Within r2SCAN + spin-orbit coupling, monoclinic Hf3O3N2 [Cm] is found to have a spin-splitting energy ΔE (VB) of 80 meV, a CB spin splitting of 20 meV and a k-linear conduction-band spin-splitting coefficient of 0.09 eV Å.
Within DFT-r2SCAN, hexagonal AlPdNiHf [P6_3mc] is found to have an interband ε2 at 3 eV of 15 and an interband ε2 at 5 eV of 8.3.
monoclinic Sn4AsSe6 [Cc] was studied in r2SCAN+rVV10, where its Sn 5s orbital occupancy per atom equals 1.8, its barycentre of the filled part of the Sn 5s band referenced to the Fermi energy equals -6.04 eV, its Sn 5p orbital occupancy per atom equals 1.8, its As 4s orbital occupancy per atom equals 1.7, its barycentre of the filled part of the As 4s band referenced to the Fermi energy equals -11.40 eV and its As 4p orbital occupancy per atom equals 3.0.
rhombohedral UBaCl6 [R-3] was studied in r2SCAN+U, where its density of states effective mass for electrons equals 17 mₑ, its effective density of states in the conduction band at 300 K equals 1.7e+21 per cm³, its separation between the lowest conduction band and the next one of the same spin equals 0.00 eV, its separation between Ec↑ and Ec↓ equals 0.91 eV, its valence-band hole effective mass equals 30 mₑ and its hole density-of-states effective mass equals 12 mₑ.